First-principles data

Within LAK on r2SCAN geometries, a Ga atom (bonded to 4 O; 3.82 Å from the defect) at an O vacancy (charge 0; the missing O was bonded to 2 In and 1 Ga; nearest metals Ga at 1.6 Å, In at 1.8 Å, In at 2.5 Å, In at 3.3 Å and In at 3.5 Å) in amorphous phase of In-Ga-Zn-O with 4:1:1 cation stoichiometry (remark: such values missed their lab check; a learned potential made the glass; the sign means little, as η is near 1) is found to have a ⁷¹Ga quadrupole coupling constant (C_Q) of 7.8 MHz.
Within DFT-r2SCAN, an O atom (bonded to 1 In and 2 Ga at 1.82 to 2.23 Å) in indium gallium oxide (amorphous, 1 In per 5 Ga) (defect-free, melt-quenched sample 5) (remark: such values missed their lab check; a learned potential made the glass) is found to have a ¹⁷O C_Q of 5.77 MHz and a η (EFG) of 0.40.
A neutral As atom on C's site in adsorbate-free diamond(001)-2×1 (1.01 nm² simulation cell) was studied in r2SCAN+rVV10 (remark: a carrier lies partly on the slab's underside; its electronic state is in doubt; the reference's carrier lies at the surface, so it depends on that one's depth), where its Bader charge of the As atom in the second atomic layer equals 1.51 e, its Bader charge of the As atom (in the fourth atomic layer (under a dimer row)) equals 1.70 e and its Bader charge of the As atom (in the ninth atomic layer) equals 1.72 e.
tin incorporated at one Si lattice site 0.4 Å beneath the ZrSi2(021) surface (Si-terminated) (lattice constants c < a < b) was studied in r2SCAN+rVV10 on rescaled rev-vdW-DF2 geometries (remark: the same calculation in rev-vdW-DF2 missed its lab check on pure metals), where its substitutional defect formation energy with chemical potentials from solid α-Sn and solid Si equals -0.40 eV.
The C-Mg pair (CO–MgZr) in monoclinic zirconium dioxide (charge 0, spin 1, on the O site with 3 Zr at a mean 2.09 Å, about C1 symmetry, nucleus: Zr with 6 O at 2.11 to 2.20 Å and 1 C at 2.36 Å, 2.36 Å from the atom with the most spin) was studied in DD-PBE0 on HSE06 geometries, where its e²qQ/h (⁹¹Zr) equals -43.4 MHz and its spin-up minus spin-down electron count in the atom's Voronoi cell equals 0.097 electrons.
The band of the in-plane vibration of H bonded to three Rh (the higher in wavenumber of 2 such; one mode per cell) at the reacting site before the step OMe* + H* → MeOH (earlier: MeOH dissociates at a bond to H) on bare Rh(111) surface (slab model with a cell area of 1.0 nm²) was studied in r2SCAN+rVV10 (remark: such values missed their lab check in r2SCAN+rVV10), where its harmonic vibrational frequency equals 844 cm-1 and its ω_harm (D in place of H) equals 598 cm-1.
In on C's site in C (Fd-3m) (net spin 2 μB at charge +1 and 1 μB at charge 0) was studied in HISS (remark: the carrier changes its orbital on the way; such barriers missed their lab check, and real ones can be far lower), where its Marcus barrier for hole capture in charge state 0 equals 0.54 eV.
Within DFT-r2SCAN, an O atom (bonded to 1 Ga and 3 Zn; to 1 In, 1 Ga and 2 Zn without the defect; 1.94 Å from the defect) at an O vacancy with two H 3.6 and 3.9 Å away (charge +2; as one H on metal and a hydroxyl; the missing O was bonded to 1 In and 3 Zn; the metals nearest to the vacant site are Zn at 1.7 Å, Zn at 2.2 Å, Zn at 2.2 Å, In at 2.5 Å and Zn at 3.0 Å) in amorphous In-Ga-Zn oxide (In:Ga:Zn = 2:1:3) (remark: not checked against measurements; a learned potential made the glass; without the cell's charged background, about 0.2 eV higher per unit of positive charge; with the core hole its sign may differ) is found to have an initial-state O 1s core-level binding energy shift relative to the O average in the defect-free film of 0.43 eV and an initial-state contribution to the O 1s binding energy shift, referenced to the same atom with no defect present of -0.28 eV.
Cu on Al's site in InAl3P4 (P-43m) (an ordered alloy, with the pure elements as reservoirs) was studied in r2SCAN with HSE06 band edges + a polaron self-interaction correction (remark: not checked against measurements), where its defect formation energy at mid-gap equals 2.54 eV and its energetically most favorable charge state, Fermi level halfway between VBM and CBM equals -1 e.
BOC(CF3)(CHC(CF3)(O)) adsorbed on Ir(100) was studied in rev-vdW-DF2, where its d(C–F) in the adsorbate equals 1.35 Å.
Within rev-vdW-DF2//r2SCAN+rVV10, the reaction Si2H6(g) → SiH3* + SiH3* (dissociative adsorption; SiH3 goes to the Ga adatom and SiH3 to the N rest atom) at an adatom and the nearest rest atom (bare Ga and bare N) on clean GaN(000-1)-(2×2) surface with Ga adatoms (1.05 nm² simulation cell) (remark: not checked against measurements) is found to have a reaction energy relative to the separated reactants, product at the best site found of -3.30 eV.
The Be-C pair (BeAl–CN) in 2H-aluminum nitride (lowest-energy configuration for each charge state) was studied in DD-r2SCAN (remark: the pair may not be bound; its two charges lie on unlike sites or axes; not checked against measurements), where its transition level ε(1-/2-) measured from the VBM equals 3.50 eV, its pressure coefficient of the (-1/-2) charge transition level with respect to the valence band edge equals 3 meV/GPa and its pressure coefficient of the (-1/-2) transition level relative to the conduction band, as depth below the CBM equals 41 meV/GPa.
Within optB86b-vdW on r2SCAN geometries, a Cr atom occupying an Ir lattice site (CrIr) in IrSi (iridium monosilicide) (Pnma, orthorhombic) (rich limits from the elemental reference phases or the onset of spontaneous vacancy formation, neglecting secondary compound phases) (remark: not checked against measurements) is found to have a defect formation energy of dissolved Cr, Ir-rich chemical potentials, bulk Cr reference of 1.06 eV and a defect formation energy of dissolved Cr, Si-rich chemical potentials, bulk Cr reference of -0.23 eV.
The Ca-Ge pair (CaGa–GeGa) in beta-gallium(III) oxide (C2/m, monoclinic) (charge +1, spin 1/2, on the Ga site with 4 O at a mean 1.84 Å and the Ga site with 6 O at a mean 2.00 Å, about C1 symmetry, nucleus: Ge with 4 O at 1.73 to 1.77 Å, part of the defect, 4.85 Å from the atom with the most spin) was studied in r2SCAN on HSE06 geometries, where its germanium-73 quadrupole coupling constant (QCC) equals -28.4 MHz and its spin-up minus spin-down electron count in the atom's Voronoi cell equals 0.000 electrons.
Within optB88-vdW on rev-vdW-DF2 geometries, an ordered monolayer of the silanetriol C6H8O3Si (O-H* + R-Si(OH)3 → O-Si(OH)2R* + H2O, R = phenyl) on hydroxylated rutile SnO2(110), with 4.7 terminal OH and 4.7 bridging OH per nm² (3.11 molecules/nm², 2 per cell) (remark: not checked against measurements; sensitive to the slab's thickness; the silanes aren't cross-linked; includes a rearrangement of the surface) is found to have a SAM formation energy per molecule vs the unfunctionalized surface and gas-phase precursor (negative if exothermic) of -0.95 eV.
Within r2SCAN on r2SCAN+rVV10 geometries, a Cl atom (bonded to Si and Co of the surface) of reacted MoOCl4 (split into Cl2MoO (on Co and Si), Cl (on Si) and Cl (on Co and Si)) on CoSi2(111) (bare, Si-Co-Si termination) (adsorption density 0.91 nm⁻²) (remark: other products may be lower) is found to have a ground-state partial charge on Cl from Bader analysis of -0.66 e, a final-state Bader charge of Cl, including the core-hole charge of -0.09 e and a screening electrons gained by the adsorbate with the core hole (Bader count, which overstates charge transfer) of 0.53.
The band of the C-C stretch of CH bonded to two C and Ru (mixed with the bend of CH bonded to two C and Ru; the highest in wavenumber of 4 such; 4 modes per cell) at the reacting site after the step RuCp2 → C10H9Ru* + H* (RuCp2 dissociates at a C-H bond of a ring) on bare Ru(0001) (1.0 nm² cell) was studied in r2SCAN+rVV10 (remark: such values missed their lab check in r2SCAN+rVV10; the product may have lower forms), where its harmonic vibrational frequency (intensity-weighted average) equals 1384 cm-1 and its ω_harm (D in place of H) equals 1333 cm-1.
β-Ga2O3 (C2/m) with V on 4.17% of the Ga sites (1.6×10²¹ cm⁻³) (periodic array of neutral dopants, site beside 6 O, at the undoped r2SCAN lattice, site symmetry m, no spin-orbit coupling) was studied in HSE06 on r2SCAN geometries (remark: not checked against measurements), where its computed average majority-spin V d-level energy in the gap above the valence-band edge equals 1.54 eV, its computed bottom of the majority-spin V d level in the gap, above the valence band edge equals 1.39 eV, its computed E_top of the majority-spin V d gap level − E_VBM equals 1.68 eV, its fractional occupation of the majority-spin V d level within the gap equals 100 % and its V-projected weight of the spin-majority V d gap state equals 81 %.
N on O's site next to Ta on Hf's site in monoclinic HfO2 (P21/c) (charge 0, on the O site with 4 Hf at 2.14 to 2.25 Å, atom: N with 1 Ta at 1.97 Å, 3 Hf at 2.17 to 2.25 Å and 1 O at 2.56 Å, part of the defect) was studied in DFT-r2SCAN, where its ground-state q_Bader(N) equals -1.62 e.
An In atom (neighbours O at 2.08, 2.09, 2.10, 2.20 and 2.27 Å; nearest metal Zn at 3.04 Å; 4.8 Å from the defect) at an O vacancy holding one H (charge 0; as H on metal; the missing O was bonded to 2 In and 1 Ga; nearest metals Ga at 1.8 Å, In at 2.3 Å, Zn at 2.9 Å, In at 3.0 Å and Ga at 3.1 Å) in a-InGaZnO4 at a low density of 4.75 g/cm³ was studied in DFT-r2SCAN (remark: a learned potential made the glass; this form is never the stable one in HSE06), where its integrated s spin density within the atom's PAW sphere equals 0.007 electrons, its p-electron spin moment of the atom within its PAW sphere equals 0.003 electrons and its net spin of d character in the atom's projector augmented-wave sphere equals 0.000 electrons.
Within PBEsol ΔSCF on r2SCAN+rVV10 geometries, a C atom (in CH3; bonded to 3 H, and to Ge of the surface; one of 2 alike) of the adsorbed product of the step AlMe2* → AlMe* + Me* (earlier: AlMe3 monomer dissociates at its bond to Me) on clean (100) surface of germanium with p(2×2) ordering of buckled dimers (adsorption density 0.78 nm⁻²) (remark: its lab check passed, but had no case like this; the product may have lower forms) is found to have a C 1s core ionization energy (relative to the vacuum level of the surface with no adsorbate, calibrated using one experimental peak) of 288.61 eV.
The reaction Al-N + H2 → Al-H + H-N of one molecule with one Al-N bond in a-Al3O3N (at a 1.97 Å scissile bond chosen as representative, where the attacked aluminum has 3 O and 2 N ligands and the leaving nitrogen binds 4 Al, its other bonds at 88°, 98° and 124° to this one) was studied in r2SCAN+rVV10 (remark: a learned potential made the glass; other bonds change too), where its change in zero-point energy on forming the prereaction complex from the gas-phase molecule and the empty glass equals 0.20 eV, its ZPE correction to the barrier measured from the separated reactants (free gas and empty glass) equals 0.11 eV and its zero-point energy correction to the reaction energy (relative to the free gas and the empty glass) equals 0.26 eV.
A surface Ti atom (bonded to 5 N, and to Si of the adsorbate; 0.1 Å below the adsorbate-free surface's top heavy atom) beside reacted SiMeCl3 (split into CH3Cl2Si (on Ti) and Cl (on Ti)) on clean TiN(100) surface (adsorption density 0.86 nm⁻²) was studied in r2SCAN on r2SCAN+rVV10 geometries (remark: other products may be lower), where its ground-state partial charge on Ti from Bader analysis equals 1.80 e and its final-state Bader charge of Ti, including the core-hole charge equals 1.42 e.
A Mn atom occupying a Ti lattice site (MnTi) in anatase titania (charge -1, spin 2, about D2d symmetry, nucleus: Ti with 6 O at 1.92 to 2.02 Å, 3.02 Å from the atom with the most spin, mean of 4 alike) was studied in DFT-HSE06, where its spin-up minus spin-down electron count in the atom's Voronoi cell equals 0.009 electrons, its PAW-sphere s spin population of the atom equals 0.001 electrons and its d contribution to the site's PAW-sphere spin magnetisation equals 0.009 electrons.
interstitial Y in amorphous Ti38B25N37 (inserted into the largest voids, then relaxed, average over sites) was studied in DFT-r2SCAN (remark: not checked against measurements; a learned potential made the glass), where its dissolution energy relative to bulk Y equals -1.13 eV.
Within HSE06 on r2SCAN geometries, 4H-SiC (space group P6₃mc) in which Ti replaces 6.25% of the Si atoms (3.0×10²¹ cm⁻³) (neutral impurity under periodic boundary conditions, cubic-like (k) site surrounded by 4 C, site-symmetry group 3m, cell held at the undoped r2SCAN lattice, without spin-orbit coupling) (remark: not checked against measurements; another form is close in energy, and other methods may prefer it) is found to have an Ω_cell × rms electron–dopant matrix element Mkk′ for k and k′ 1.18 Å⁻¹ apart at 0.00 eV from the band edge of 20 eV Å³.
Within HSE06 on r2SCAN geometries, heavily beryllium-doped 3C-SiC (F-43m, doping concentration 1.5×10²¹ cm⁻³, 3.12% C-site substitution) (neutral dopants in a periodic supercell, lattice constants fixed at the undoped r2SCAN values, -42m site symmetry, without SOC) (remark: not checked against measurements; another form is close in energy, and other methods may prefer it; the valence band edge is ill-defined) is found to have a computed lowest majority-spin in-gap impurity band centre, E − E_VBM of 0.17 eV, a computed minimum energy of the lowest spin-majority impurity band in the band gap, measured from the valence band maximum of 0.10 eV, a computed majority-spin lowest impurity band in the gap, top above the valence band maximum of 0.75 eV, an occupancy of the lowest majority-spin impurity band in the band gap of 100 %, a percentage of the lowest majority-spin impurity band in the gap residing on Be of 27 % and a weight on atoms neighboring Be of the lowest majority-spin impurity band in the band gap of 29 %.
Within DFT-r2SCAN, an O atom (bonded to 1 In and 3 Zn; to 1 In and 2 Zn without the defect; 2.98 Å from the defect) at an O vacancy (charge 0; the missing O was bonded to 2 In and 2 Zn; nearest metals In at 1.7 Å, Zn at 1.9 Å, Zn at 2.1 Å, In at 2.9 Å and Zn at 3.2 Å) in amorphous In-Zn oxide (In:Zn = 1:5) (remark: such values missed their lab check; a learned potential made the glass; it may ionize in a larger cell; the sign means little, as η is near 1) is found to have a ¹⁷O C_Q of -1.29 MHz and a η (EFG) of 0.90.
An O atom (bonded to 3 In and 1 Zn at 1.90 to 2.22 Å) in amorphous In-Zn oxide (In:Zn = 5:1) (defect-free, quenched sample 6) was studied in HSE06 on r2SCAN geometries (remark: such values missed their lab check; a learned potential made the glass), where its ¹⁷O C_Q equals -2.46 MHz.
a-Sn-Zn-O (Sn:Zn = 1:2) containing an H_i defect (independent structural model 1 with 154 atoms) was studied in HISS + transition-state theory with r2SCAN prefactors (remark: a learned potential made the glass; the activation energy is too high, to judge by measurements on In-Ga-Zn oxides), where its Arrhenius Ea of defect diffusivity D, charge +1, 100–400 °C equals 1.34 eV and its log10 D0 (cm²/s), q = +1, 100–400 °C equals -2.0.
A Ga atom (bonded to 4 O; 2.15 Å from the defect) at an O vacancy with one H 2.6 Å away (charge -1; as H on metal; the missing O was bonded to 2 In and 1 Ga; the metals nearest to the vacant site are In at 1.4 Å, In at 1.9 Å, Ga at 2.2 Å, In at 3.4 Å and In at 3.4 Å) in indium gallium oxide (amorphous, 2 In per 1 Ga) was studied in LAK on r2SCAN geometries (remark: such values missed their lab check; a learned potential made the glass; metals trap two of the electrons, and in HSE06 such forms are almost never as stable as charge +1), where its ⁷¹Ga quadrupole coupling constant (C_Q) equals -8.2 MHz.
The reaction WCl5 → WCl4* + Cl* (dissociative adsorption) on bare Co(0001) surface (0.84 nm² simulation cell) was studied in transition-state theory on RPBE//r2SCAN+rVV10 (remark: r2SCAN+rVV10 missed its lab check on barriers; its electronic state is in doubt), where its lg(k/s⁻¹), adsorbed state → TS, at 100 °C equals 10.8, its lg(k/s⁻¹), adsorbed state → TS, at 200 °C equals 11.2, its lg(k/s⁻¹), adsorbed state → TS, at 300 °C equals 11.4 and its lg(k/s⁻¹), adsorbed state → TS, at 400 °C equals 11.5.